Simulation summary

When VNi3Ga2 (#123) is calculated with r2SCAN, the optical dielectric constant (real part, 633 nm) is 1.9 and the imaginary part of the dielectric function at 633 nm is 17. We ran r2SCAN on La3WO6(BO3) (P63) and found that its hole effective mass in the ab plane is 17 m0 and its mh* (∥ c) is 4.9 m0. We ran r2SCAN+U shifted to the HSE06 gap on Ba2FeV2O9 (#11) and found that its calculated absorption onset relative to the band gap is 0.39 eV, its direct absorption onset at α = 10 μm⁻¹ is 3.42 eV, its α at 589 nm (direct transitions only) is 0.20 per μm and its ideal PCE at 0.5 μm absorber thickness (direct transitions only) is 15.5 %. When Y2TaPt4Si3 (#115) is calculated with r2SCAN, the optical dielectric constant (real part, 633 nm) is 7.0 and the imaginary part of the dielectric function at 633 nm is 12. We ran r2SCAN on TiMo5Ga2 (P-4m2) and found that its optical dielectric constant (real part, 633 nm) is 5.2 and its imaginary part of the dielectric function at 633 nm is 30. We ran r2SCAN + spin-orbit coupling on SrLaO2At (P21/m) and found that its valence-band spin splitting Δv is 0.00 meV, its k-linear spin-splitting coefficient of the valence band is 0.00 eV Å, its conduction band spin-splitting energy is 0.00 meV and its k-linear conduction-band spin-splitting coefficient is 0.00 eV Å. When ZrTi4Ru (#12) is calculated with r2SCAN, the cell volume per atom is 17.2 Å^3/atom. We ran r2SCAN on BaPtCm2O5 (#127) and found that its Ba-site Vzz is -4.85 ×10²¹ V/m², its asymmetry parameter η of the Ba EFG tensor is 0.00, its size of the Ba NMR quadrupolar coupling CQ is 27.7 MHz and its highest ν_NQR(Ba) is 13.8 MHz. We ran r2SCAN+rVV10 on PdZrTe3 (#11) and found that its Pd-site Vzz is 3.66 ×10²¹ V/m², its asymmetry parameter η of the Pd EFG tensor is 0.50, its size of the Pd NMR quadrupolar coupling CQ is 58.4 MHz, its highest ν_NQR(Pd) is 16.8 MHz, its Zr-site Vzz is -1.35 ×10²¹ V/m² and its asymmetry parameter η of the Zr EFG tensor is 0.58. We ran r2SCAN on CuCrS2 (#156) and found that its distance to the convex hull is 37 meV atom⁻¹, its E_coh per atom is 4.06 eV/atom and its mass per unit volume is 4.56 g/cm³. We ran r2SCAN on CrMn5 (#65) and found that its formation energy per atom is 0.01 eV/atom. We ran r2SCAN+rVV10 on MgMnSe2 (#33) and found that its hole effective mass along the b axis is 0.68 m0, its mh* (∥ c) is 4.6 m0 and its hole effective mass along [100] is 23 m0.